Simulation summary

Task: estimate the r2SCAN+rVV10 result for the band of the symmetric N-C stretch of CH3 bonded to N (3 modes per cell) at the reacting site after the step Zn-O-H* + Hf(NMe2)4 → Zn-O-Hf(NMe2)3* + HNMe2 (earlier: ZnMe2 binds at O-H and loses Me as CH4, then H2O replaces the grafted group's Me with OH, releasing CH4) on α-cristobalite SiO2(101) with 4.9 single silanols per nm² (1.6 nm² cell) (remark: such values missed their lab check in r2SCAN+rVV10; the product may have lower forms).
Answer: harmonic frequency ω of the band's lowest-frequency mode 938 1/cm, harmonic vibrational frequency of the band's highest mode 983 1/cm, harmonic wavenumber for polarization perpendicular to the surface 977 1/cm and harmonic vibrational wavenumber for polarisation in the surface plane 960 1/cm